When magnesium boron nitride [P4/mmm] (-1% equibiaxial strain in (001)) is calculated with TASK, the median of the optical transition energies is 9.301 eV.
When InAl₂As₃ [Cc] is calculated with DFT-HSE06, the median of the optical transition energies is 5.012 eV.
We ran rev-vdW-DF2 on β-tin(II) sulfide [Cmcm] (+1.6% strain applied along the [010] axis) and found that its median of the optical transition energies is 2.515 eV, its E(ε) − E(0) is 0.850 meV atom⁻¹ and its axial stress under uniaxial loading (tensile positive) is 0.773 GPa.
When scheelite yttrium niobate (+2% equibiaxial strain in (001)) is calculated with r²SCAN-L, the median of the optical transition energies is 7.804 eV, the E(ε) − E(0) is 8.985 meV atom⁻¹ and the average in-plane normal stress (+ tensile, − compressive) is 6.046 GPa.
When magnesium acetylide [P4₂/mnm] (+1.6% equibiaxial strain in (001)) is calculated with DFT (LDA), the median of the optical transition energies is 6.374 eV, the E(ε) − E(0) is 4.515 meV atom⁻¹ and the average in-plane normal stress (+ tensile, − compressive) is 3.648 GPa.
When In2AlGaSe4 [P1] is calculated with DFT-PBEsol, the median of the optical transition energies is 3.192 eV.
When Mg₂Ga₂O₅ [P6₃/mmc] is calculated with SCAN, the median of the optical transition energies is 9.959 eV.
When Ga₄PAsSb₂ [Amm2] (pressure: 1 GPa) is calculated with TM (remark: doubtful: the cell isn't fully relaxed), the median of the optical transition energies is 3.568 eV.
We ran HSE06+BSE on YBiC3N6 [Cm] and found that its median of the optical transition energies is 5.286 eV.
We ran DFT (LDA) on Ca2TeSe2 [I4/mmm] and found that its median of the optical transition energies is 3.411 eV.
When α-selenium(IV) oxide (pressure: 3 GPa) is calculated with r²SCAN+D3(BJ), the median of the optical transition energies is 7.278 eV.
We ran DFT-PBEsol on Mg₂ZnCdO₄ [P1] (P1 site ordering) and found that its median of the optical transition energies is 8.080 eV and its ΔE vs. C2/m order is 0.107 meV atom⁻¹.
When orthorhombic cesium lead tribromide (-1.6% strain applied along the [010] axis) is calculated with DFT-r2SCAN, the median of the optical transition energies is 6.397 eV, the E(ε) − E(0) is 0.648 meV atom⁻¹ and the axial stress under uniaxial loading (tensile positive) is -0.305 GPa.
When Ba₂TiGeO₆ [P4/mmm] is calculated with MS1, the median of the optical transition energies is 7.834 eV.
We ran DFT-r2SCAN on ZnSiP2 [Pna21] (-0.75% uniaxial strain along [100]) and found that its median of the optical transition energies is 4.844 eV, its E(ε) − E(0) is 0.553 meV atom⁻¹ and its axial stress under uniaxial loading (tensile positive) is -1.165 GPa.
When antimony(III) sulfide [P2₁/m] is calculated with r²SCAN+D4, the median of the optical transition energies is 3.104 eV.
We ran r²SCAN+D3(BJ) on C₂N₂O [Cmce] and found that its median of the optical transition energies is 9.012 eV.
When Sn₃GeO₈ [Immm] (-1.6% equibiaxial strain in (001)) is calculated with DFT-PBEsol, the median of the optical transition energies is 8.889 eV, the E(ε) − E(0) is 11.27 meV atom⁻¹ and the average in-plane normal stress (+ tensile, − compressive) is -9.694 GPa.
We ran HSE06+BSE on Fr2NaLiSe2 [P-4m2] (+3% uniaxial strain along [100]) and found that its median of the optical transition energies is 4.928 eV.
We ran HSE06+BSE on TeSe₂ [P4₁2₁2] and found that its median of the optical transition energies is 2.585 eV.
We ran DFT-r2SCAN on W₃MoO₁₂ [I4mm] and found that its median of the optical transition energies is 4.835 eV.
We ran HLE17 on NaGaTe₂ [P-4m2] (+1% equibiaxial strain in (001)) and found that its median of the optical transition energies is 4.692 eV.
We ran DFT-r2SCAN on Cd4ZnS5 [I-4m2] (-1.6% biaxial strain in the (001) plane) and found that its median of the optical transition energies is 6.327 eV, its E(ε) − E(0) is 2.373 meV atom⁻¹ and its average in-plane normal stress (+ tensile, − compressive) is -0.893 GPa.
We ran r²SCAN+rVV10 on AlSCl [R3m] and found that its median of the optical transition energies is 8.463 eV.
We ran TASK on Au2CdSiSe4 [Pmn21] and found that its median of the optical transition energies is 5.611 eV.
When SrSnO3 [Imma] (+2% biaxial strain in the (100) plane) is calculated with DFT-PBEsol, the median of the optical transition energies is 7.889 eV and the average in-plane normal stress (+ tensile, − compressive) is 5.806 GPa.
When Ba₃PbO₄ [Amm2] is calculated with DFT-PBEsol, the median of the optical transition energies is 6.018 eV.
We ran r²SCAN+rVV10 on Sn₂Pt₂S₃Se₅ [Pm] and found that its median of the optical transition energies is 3.274 eV.
When Rb2AgBiF6 [Fm-3m] is calculated with DFT-r2SCAN, the median of the optical transition energies is 9.287 eV.
We ran rVV10 on carbon disulphide [Cmce] (-2.4% equibiaxial strain in (001)) and found that its median of the optical transition energies is 3.859 eV.
When CuNbO₃ [P2₁/c] (+1% equibiaxial strain in (001)) is calculated with HLE16, the median of the optical transition energies is 3.417 eV.
We ran r²SCAN+rVV10 on As₄Se₂S₃ [C2/c] and found that its median of the optical transition energies is 3.997 eV.